## TlCsBr4 in P212121
r2SCAN+rVV10 results
K/G: 2.26
longitudinal wave speed cL: 1.94 km s⁻¹
transverse speed of sound: 1.02 km s⁻¹
average sound velocity: 1.15 km s⁻¹
characteristic Debye temperature Θ: 103 K
lower limit of lattice thermal conductivity: 0.20 W/m·K